Calculated properties

When a surface Pt atom (bonded to 9 Pt, and to C of the adsorbate; 0.2 Å above the adsorbate-free surface's top heavy atom; one of 2 alike) beside reacted AlMe3 (split into CH3Al (on Pt) and 2 × CH3 (on Pt)) on bare Pt(111) (coverage 0.94 per nm²) is calculated with r2SCAN on r2SCAN+rVV10 geometries (remark: other products may be lower), the Bader effective charge of platinum in the ground state is 0.07 e and the Bader charge on Pt in the core-hole state, including the charge of the hole is 0.09 e.
When polar orthorhombic (Pca21) Hf0.5Zr0.5O2 with Ba on 3.12% of the cation sites and compensating vacancies on 1.56% of the O sites ((111) film at +2% biaxial strain, one quasi-random Zr16Hf15BaO63 cell, uniform polarization reversal through the tetragonal structure) is calculated with r2SCAN+rVV10 (remark: not checked against measurements; the tetragonal structure is distorted; the reversed state isn't stable), the barrier to the t-phase is 37.9 meV per formula unit.
When the reaction B(CH3)3(g) → B(CH3)2* + CH3* (dissociative adsorption; B(CH3)2 goes to the C atom and CH3 to the Si atom) at an atom of a step's edge and the lower terrace's nearest (bare C and bare Si) on otherwise H-terminated 4H-SiC(0001) with bilayer steps (surface cell area 2.62 nm²) is calculated with r2SCAN+rVV10, the ZPE correction to the adsorption energy of the unreacted adsorbed state is -0.01 eV and the zero-point vibrational contribution to the energy of reaction, with the separated reactants as the zero of energy and the product as the final state is 0.04 eV.
We ran r2SCAN+rVV10 on the reaction Hf-O + H2S → Hf-SH + H-O of one molecule with one Hf-O bond in amorphous HfO2 (at one 2.08 Å bond picked for a low transition state and for a low product, with the attacked Hf bonded to 6 O, and the leaving O to 3 Hf at angles of 106° and 147° to the bond, in the product) (remark: a learned potential made the glass; other bonds change too; the attacked bond doesn't fully break) and found that its d(Hf–O) between the attacked and leaving atoms is 2.28 angstrom, its r(Hf_attacked–S_molecule) is 2.67 angstrom, its distance of the transferred hydrogen atom from the molecule's sulfur atom is 3.94 angstrom and its distance between the leaving O and the transferred H is 1.00 angstrom.
We ran r2SCAN ΔSCF on r2SCAN+rVV10 geometries on a surface Cu atom (bonded to 9 Cu, and to C and W of the adsorbate; 0.2 Å above the adsorbate-free surface's top heavy atom; one of 2 alike) beside the adsorbed product of the step W(CO)5* → W(CO)4* + CO* (earlier: W(CO)6 dissociates at its bond to CO) on Cu(111) (clean surface) (surface coverage 1.14 nm⁻²) (remark: its lab check passed, but had no case like this; the product may have lower forms) and found that its BE(Cu 2p3/2) relative to the Fermi edge with single-line experimental calibration is 932.60 eV, its ΔBE(Cu 2p3/2) vs. the substrate peak is -0.20 eV, its initial-state contribution to the substrate-referenced copper 2p3/2 binding-energy shift is -0.24 eV and its Cu 2p3/2 XPS shift due to final-state effects, measured from the substrate's own peak is 0.04 eV.
We ran PBEsol ΔSCF on r2SCAN+rVV10 geometries on a surface C atom (bonded to 3 C, and to Mo of the adsorbate; level with the adsorbate-free surface's top heavy atom; one of 2 alike) beside intact adsorbed MoO2Cl2 on clean diamond(100)-(2×1) surface with symmetric dimers (surface coverage 0.99 nm⁻²) (remark: its lab check passed, but had no case like this; partly dissociated, with a bond stretched by over 18%) and found that its binding energy E$_{b}$ of the carbon 1s level with respect to the vacuum level of the surface without adsorbates (calibrated to one measured line) is 289.86 eV and its ΔBE(C 1s) vs. the substrate peak is -1.20 eV.
We ran DD-r2SCAN on Li replacing Mg adjacent to Ga replacing Mg in rock-salt magnesia (lowest formation energy configuration for each q) (remark: not checked against measurements) and found that its relaxation volume of the defect with charge 0 is -2.1 Å^3, its biaxial strain coefficient of the defect formation energy ((001) plane, tensile positive), lowest value over all orientations, charge state 0 is 31 meV/%, its largest (most positive or least negative) strain derivative of the formation energy among defect orientations, (001) biaxial tension, q = 0 is 39 meV/%, its strain derivative of the defect formation energy for uniaxial stress along [110] (tensile strain positive), charge state 0, minimum over defect orientations is 15 meV/% and its dE_f/dε for uniaxial stress ∥ [110] (ε > 0 in tension, q = 0, max. over orientations) is 22 meV/%.
We ran DD-PBE0 on HSE06 geometries on Si on Hf's site next to Si on Hf's site in HfSiO4 (I41/amd) (charge -1, spin 1/2, about C1 symmetry, nucleus: O with 2 Si at 1.68 to 1.79 Å and 1 Hf at 2.27 Å, 1.79 Å from the atom with the most spin) (remark: this charge is never the stable one) and found that its ¹⁷O isotropic hyperfine coupling constant is -33.8 MHz, its ¹⁷O dipolar hyperfine coupling T (A∥ = a$_{iso}$ + 2T) is -8.65 MHz, its ¹⁷O C$_{Q}$ is 4.66 MHz and its site spin magnetisation (Voronoi-cell integration) is 0.050 electrons.